{"formula": "tetragonal rutile SnO2", "case": "Ni at an interstitial site, q = +2, spin state 2S = 2", "xc": "PBEsol", "on-site force constant of Ni along the softest direction [eV/Å²]": 6.9, "on-site force constant of Ni along the intermediate principal axis [eV/Å²]": 12.4, "maximum principal value of the onsite force-constant tensor Φii of the nickel atom [eV/Å²]": 30.5}